Compound & Symmetry & Functional & VRH shear modulus G [GPa] & Aggregate Young's modulus Y (VRH) [GPa] & Isotropic Poisson ratio (VRH) & Isotropic aggregate VP [km/s] & Shear sound speed (polycrystalline) [km/s] & θD from elastic constants [K] \\
\hline
Ag3Cu9Sn4 & Pm, #6 & SevenNet-l3i5 (machine-learned potential) & 17.07 & 48.41 & 0.418 & 3.661 & 1.374 & 185.3 \\